Computed values

## SrMg2Bi2 (C2/m)
r²SCAN+rVV10 results
first-neighbor distance r(Mg–Bi): 2.93 angstrom
first-neighbor distance r(Sr–Bi): 3.36 angstrom

## Al3GaSb4 (P-43m)
r²SCAN+rVV10 results
first-neighbor distance r(Ga–Sb): 2.65 angstrom
first-neighbor distance r(Al–Sb): 2.66 angstrom

## Zr2Te3 (C2/m)
r²SCAN+rVV10 results
first-neighbor distance r(Zr–Te): 2.87 angstrom

## RuLuH4 (Ama2)
DFT (r2SCAN) results
first-neighbor distance r(Ru–H): 1.66 angstrom
first-neighbor distance r(Lu–H): 2.27 angstrom

## La2Ir3ZnAl4 (P-4m2)
DFT (r2SCAN) results
first-neighbor distance r(Ir–Al): 2.52 angstrom
first-neighbor distance r(Zn–Al): 2.52 angstrom
first-neighbor distance r(La–Ir): 3.23 angstrom

## MgTl3Na3I8 (R-3m)
r²SCAN+rVV10 results
first-neighbor distance r(Mg–I): 2.98 angstrom
first-neighbor distance r(Na–I): 3.18 angstrom
first-neighbor distance r(Tl–I): 3.46 angstrom

## In2TlBr3 (P21/m)
r²SCAN+rVV10 results
first-neighbor distance r(In–Br): 2.90 angstrom
first-neighbor distance r(Tl–Br): 3.18 angstrom

## Sc6Ge2AsTe3 (C2/m)
DFT (r2SCAN) results
first-neighbor distance r(Sc–Ge): 2.69 angstrom
first-neighbor distance r(Sc–As): 2.74 angstrom
first-neighbor distance r(Sc–Te): 2.98 angstrom

## SnAg4Mg (C2/m)
DFT (r2SCAN) results
first-neighbor distance r(Mg–Ag): 2.89 angstrom
closest Ag–Ag contact distance: 2.91 angstrom
first-neighbor distance r(Ag–Sn): 2.93 angstrom

## U2CrRb2S6 (C2/m)
r²SCAN+rVV10 results
first-neighbor distance r(Cr–S): 2.48 angstrom
first-neighbor distance r(U–S): 2.70 angstrom
first-neighbor distance r(Rb–S): 3.30 angstrom

## SnCrF4 (I41md)
r²SCAN+U results
first-neighbor distance r(Cr–F): 2.00 angstrom
first-neighbor distance r(Sn–F): 2.24 angstrom

## ZnPtCa3 (P21/c)
DFT (r2SCAN) results
first-neighbor distance r(Pt–Zn): 2.54 angstrom
first-neighbor distance r(Ca–Pt): 2.88 angstrom

## Pd4YSr (F-43m)
DFT (r2SCAN) results
closest Pd–Pd contact distance: 2.73 angstrom
first-neighbor distance r(Sr–Pd): 3.21 angstrom
first-neighbor distance r(Y–Pd): 3.21 angstrom

## Tb10B2Br15 (P-1)
r²SCAN+rVV10 results
first-neighbor distance r(Tb–B): 2.48 angstrom
first-neighbor distance r(Tb–Br): 2.83 angstrom

## Rh3Mn (Cmmm)
DFT (r2SCAN) results
first-neighbor distance r(Mn–Rh): 2.68 angstrom
closest Rh–Rh contact distance: 2.68 angstrom

## PaPd3K2S6 (Fmmm)
DFT (r2SCAN) results
first-neighbor distance r(Pd–S): 2.37 angstrom
first-neighbor distance r(Pa–S): 2.69 angstrom
first-neighbor distance r(K–S): 3.19 angstrom

## Pd2Gd2O5 (P42/m)
DFT (r2SCAN) results
first-neighbor distance r(Pd–O): 2.01 angstrom
first-neighbor distance r(Gd–O): 2.27 angstrom

## Y2Rh5InGe2 (P4/mbm)
DFT (r2SCAN) results
first-neighbor distance r(Rh–Ge): 2.46 angstrom
first-neighbor distance r(Y–Ge): 2.79 angstrom
first-neighbor distance r(Rh–In): 2.83 angstrom

## Al2Fe2YC (P4/mmm)
DFT (r2SCAN) results
first-neighbor distance r(Fe–C): 1.96 angstrom
first-neighbor distance r(Fe–Al): 2.46 angstrom
first-neighbor distance r(Y–C): 2.76 angstrom

## Sn2Ba6OS (Fm-3m)
r²SCAN+rVV10 results
first-neighbor distance r(Ba–O): 2.70 angstrom
first-neighbor distance r(Ba–S): 2.98 angstrom
first-neighbor distance r(Ba–Sn): 4.02 angstrom

## U2CeS5 (Pna21)
DFT (r2SCAN) results
first-neighbor distance r(U–S): 2.66 angstrom
first-neighbor distance r(Ce–S): 2.91 angstrom

## Al2In2Y3 (C2/m)
DFT (r2SCAN) results
closest Al–Al contact distance: 2.65 angstrom
first-neighbor distance r(In–Al): 2.76 angstrom
first-neighbor distance r(Y–In): 3.11 angstrom

## TaTiNiO6 (P42nm)
r²SCAN+U results
first-neighbor distance r(Ni–O): 1.92 angstrom
first-neighbor distance r(Ti–O): 1.92 angstrom
first-neighbor distance r(Ta–O): 1.94 angstrom

## La3Zn2Ge4 (C2/m)
DFT (r2SCAN) results
first-neighbor distance r(Zn–Ge): 2.49 angstrom
closest Ge–Ge contact distance: 2.59 angstrom
first-neighbor distance r(La–Ge): 3.06 angstrom

## RbMnNpO6 (P312)
DFT (r2SCAN) results
first-neighbor distance r(Mn–O): 1.90 angstrom
first-neighbor distance r(Np–O): 2.01 angstrom
first-neighbor distance r(Rb–O): 2.89 angstrom

## MoTa2O6 (P42/mnm)
r²SCAN+U results
first-neighbor distance r(Ta–O): 1.98 angstrom
first-neighbor distance r(Mo–O): 2.18 angstrom

## VCsOCl4 (C2)
r²SCAN+rVV10 results
first-neighbor distance r(V–O): 1.57 angstrom
first-neighbor distance r(V–Cl): 2.25 angstrom
first-neighbor distance r(Cs–Cl): 3.49 angstrom

## MnS6Br2 (C2/m)
r²SCAN+rVV10 results
closest S–S contact distance: 2.07 angstrom
first-neighbor distance r(Mn–S): 2.60 angstrom
first-neighbor distance r(Mn–Br): 2.66 angstrom

## HfTiZn2 (P4/mmm)
DFT (r2SCAN) results
first-neighbor distance r(Ti–Zn): 2.71 angstrom
first-neighbor distance r(Hf–Zn): 2.84 angstrom

## Co3CuCaSr3O12 (Pm)
r²SCAN+U results
first-neighbor distance r(Co–O): 1.79 angstrom
first-neighbor distance r(Cu–O): 1.92 angstrom
first-neighbor distance r(Ca–O): 2.39 angstrom
first-neighbor distance r(Sr–O): 2.47 angstrom

## Ti3Sn2V(PO4)6 (R3)
r²SCAN+U results
first-neighbor distance r(P–O): 1.51 angstrom
first-neighbor distance r(Ti–O): 1.89 angstrom
first-neighbor distance r(V–O): 1.94 angstrom
first-neighbor distance r(Sn–O): 2.22 angstrom

## Al2Pt8Mn (C2/m)
DFT (r2SCAN) results
first-neighbor distance r(Pt–Al): 2.54 angstrom
first-neighbor distance r(Mn–Pt): 2.63 angstrom